Calculated properties

crystal & space group & theory & result & lab value \\
\hline
Ra2RuH6 & Fm-3m & HSE06 & calculated least direct gap 3.37 eV & - \\
tetragonal BiOBr & P4/nmm, tetragonal & HSE06 & calculated least direct gap 3.30 eV & smallest direct gap = 3.0 eV (293 K, optical absorption) \\
AlZnNaN2 & P3m1, trigonal & r2SCANh & calculated least direct gap 1.77 eV; density 4.02 g/cm³; energy above competing phases 64 meV/atom & - \\
In2KRbSe4 & P4/mcc, tetragonal & HSE06 & calculated least direct gap 2.72 eV & - \\
Se3Br2 & C2/m, monoclinic & HSE06 & calculated least direct gap 2.50 eV & - \\
Mg4P2Po & Fd-3m & r2SCANh & calculated least direct gap 2.12 eV; density 3.46 g/cm³ & - \\
RhThAs & F-43m, cubic & HSE06 & calculated least direct gap 1.27 eV & - \\
TlLaF4 & I41/amd & HSE06 & calculated least direct gap 5.72 eV & - \\
SnHgCs2 & Cmcm, orthorhombic & HSE06 & calculated least direct gap 0.69 eV & - \\
BaCaTe2 & P4/nmm & HSE06 & calculated least direct gap 2.11 eV & - \\
TiOF & Pmn21, orthorhombic & r2SCAN & calculated least direct gap 0.43 eV & - \\
Cs2Hf4O9 & C2/m & r2SCANh & calculated least direct gap 5.99 eV; calculated band gap with spin-orbit coupling 5.75 eV; density 8.26 g/cm³; energy above competing phases 49 meV/atom & - \\
CsNa2Sb & Pmmn & r2SCAN+rVV10 & calculated least direct gap 0.88 eV & - \\
BaY2O4 & Cmcm & PBE & calculated least direct gap 3.00 eV & - \\
Au5S2Br & Cmme, orthorhombic & HSE06 & calculated least direct gap 1.82 eV & - \\
Be4BP & I41/amd, tetragonal & HSE06 & calculated least direct gap 0.13 eV & - \\